First-principles data

At the PBEsol level, a free-standing 0.42 nm diameter [111] nanowire of CoAl (space group Pm-3m) (6 atoms per repeat, as Al3Co3) shows a broken-bond fraction of the ideal bulk-truncated structure (bulk bonds ≤ 2.93 Å) of 57 % and a share of atoms with fewer nearest neighbours than in the bulk (ideal cut) of 100 %.
At the r2SCAN level, a freestanding NW (wire axis ∥ [110], D = 1.53 nm) of AlIr (space group Pm-3m, No. 221) (modeled as a periodic Al29Ir29 cell of 58 atoms) shows a broken-bond fraction of the ideal bulk-truncated structure (bulk bonds ≤ 3.11 Å) of 18 % and a share of atoms with fewer nearest neighbours than in the bulk (ideal cut) of 55 %.
According to PBEsol, a freestanding NW (wire axis ∥ [110], D = 0.46 nm) of platinum (space group Fm-3m, No. 225) (3 atoms in one repeat length) has a broken-bond fraction of the ideal bulk-truncated structure (bulk bonds ≤ 3.32 Å) of 56 % and a share of atoms with fewer nearest neighbours than in the bulk (ideal cut) of 100 %.
According to r2SCAN, a freestanding NW (wire axis ∥ [100], D = 0.92 nm) of copper (space group Fm-3m, No. 225) (21 atoms in one repeat length) has a broken-bond fraction of the ideal bulk-truncated structure (bulk bonds ≤ 3.03 Å) of 27 % and a share of atoms with fewer nearest neighbours than in the bulk (ideal cut) of 76 %.